Computed values

monoclinic (P21/c) ZrO2 with Er on 18.8% of the cation sites and compensating vacancies on 4.69% of the O sites, stress-free, one quasi-random Zr26Er6O61 cell
functional: DFT (r2SCAN)
mean static permittivity (at fixed strain): 19.0
lowest principal static permittivity (at fixed strain): 16.8
middle principal static permittivity (at fixed strain): 19.5
highest principal static permittivity (at fixed strain): 20.7

SrTiO3 perovskite, (111) film at -0.5% biaxial strain, space group P1, pseudocubic axes a ≤ b ≤ c, single domain at 0 K and fixed strain
functional: DFT-PBEsol
remark: the same calculation in r2SCAN+rVV10 missed its lab check; a very soft mode makes the permittivity uncertain normal to the film; functionals disagree over twofold along one direction; functionals disagree on whether it's polar; the cell is polar, so this may be a frozen ferroelectric's response; its symmetry isn't settled; omits the quantum motion that keeps real SrTiO3 non-polar
mean static permittivity: 670
static permittivity normal to the film: 790
static permittivity along a: 400
static permittivity along b: 350
static permittivity along c: 1250

rutile TiO2 with 1 B for Ti and 1 F for O in 8 formula units, lowest arrangement found, stress-free, space group P1, the ideal rutile cell's axes a ≤ b, single domain at 0 K and fixed strain
functional: r2SCAN+rVV10 with PBEsol's Born charges and ε∞
remark: this method missed its lab check; the cell is polar, so this may be a frozen ferroelectric's response; undoped rutile TiO2 comes out much too soft
mean static permittivity: 76.0
static permittivity along a: 77.2
static permittivity along b: 80.6
static permittivity along c: 70.2

tetragonal HfO2 (P42/nmc), at the equilibrium lattice parameters
functional: r2SCAN+rVV10
remark: this method missed its lab check; functionals disagree widely
mean static permittivity (at fixed strain): 79.6
lowest principal static permittivity (at fixed strain): 16.8
middle principal static permittivity (at fixed strain): 109.0
highest principal static permittivity (at fixed strain): 113.0

polar orthorhombic HfO2 (space group 29) with cation-site Co at 6.25% and compensating O vacancies on 3.12% of the O sublattice, unstressed, disorder represented by a single Hf30Co2O62 quasirandom cell
functional: hybrid DFT (HSE06)
mean static permittivity (at fixed strain): 20.5
static permittivity along the long axis a (at fixed strain): 18.1
static permittivity along b (at fixed strain): 21.3
static permittivity along the polar axis c (at fixed strain): 22.0

rutile TiO2 with 2 Al_Ti and 1 V_O per 16-f.u. cell, -1% biaxially strained (101) film, most stable arrangement identified, space group P1, axes as in ideal rutile, single-domain state at constant strain and 0 K
functional: DFT (LDA)
remark: the same calculation in r2SCAN+rVV10 missed its lab check; the rutile cell can't hold a distortion that may lower it; functionals disagree over twofold along one direction; for one orientation of the dopants; the cell is polar, so this may be a frozen ferroelectric's response; undoped rutile TiO2 comes out much too soft
mean static permittivity: 139
static permittivity normal to the film: 233
static permittivity along a: 72.0
static permittivity along b: 69.6
static permittivity along c: 275

polar orthorhombic (Pca21) ZrO2 with La on 3.12% of the cation sites and Ta on 3.12% of the cation sites, stress-free, one quasi-random Zr30LaTaO64 cell
functional: DFT (r2SCAN)
mean static permittivity (at fixed strain): 26.9
static permittivity along the long axis a (at fixed strain): 22.5
static permittivity along b (at fixed strain): 29.3
static permittivity along the polar axis c (at fixed strain): 28.9

oxygen-deficient m-Hf0.5Zr0.5O2, S.G. P21/c, 1.56% of the oxygen sublattice vacant without charge compensation, in-plane cell vectors of the polar phase's (111) plane scaled by -2% biaxial strain, own orientation of lowest energy, one special quasi-random Hf16Zr16O63 cell
functional: r2SCAN+rVV10
remark: not checked against measurements; the monoclinic phase is strongly distorted
mean static permittivity (at fixed strain): 21.1
static permittivity normal to the film (at fixed strain, with its long axis at about 55° to the film's normal, its twofold axis at about 55° to the film's normal and the normal within its acute angle): 20.0
mean optical permittivity: 4.89
lowest principal static permittivity (at fixed strain): 15.7
middle principal static permittivity (at fixed strain): 20.6
highest principal static permittivity (at fixed strain): 27.1